Calculated properties

Compound  Method  Remark  Result
the reaction Ti(N(CH3)2)2N* + H* → Ti(N(CH3)2)N* + HN(CH3)2* on N/Ti-terminated TiN(100)  rev-vdW-DF2  the saddle is only one stage's, and another may be higher; DFT didn't follow the whole path  titanium-nitrogen distance in the activated complex (bond being broken) 3.80 Å; transition-state N–H distance for the bond being formed 1.02 Å; ν‡ (magnitude of the imaginary frequency, fixed slab) 73 1/cm; net Bader charge on the adsorbate in the activated complex -0.31 e; ZPE difference between transition state and initial state 0.13 eV
reaction Ti(N(CH3)2)* → Ti* + N(CH3)2* on Si-terminated TiSi(210) (axes b < c < a)  rev-vdW-DF2  -  titanium-nitrogen distance in the activated complex (bond being broken) 3.56 Å; ν‡ (magnitude of the imaginary frequency, fixed slab) 50 1/cm; net Bader charge on the adsorbate in the activated complex 0.23 e; ZPE difference between transition state and initial state -0.02 eV